Computed values

| crystal | symmetry | method | average DOS within approximately ±0.2 eV of the Fermi level [states/eV per atom] | mean Fermi velocity ⟨v_F⟩ [10⁵ m/s] | spin polarization around the Fermi energy [%] | Voigt–Reuss–Hill shear modulus [GPa] | isotropic Young's modulus in the Voigt–Reuss–Hill (VRH) scheme [GPa] | elastic tensor component C11 [GPa] |
|---|---|---|---|---|---|---|---|---|
| MnInAl₂ | I4/mmm | DFT-PBEsol | 0.376 | 3.660 | 57.52 | 38.75 | 103.2 | 158.4 |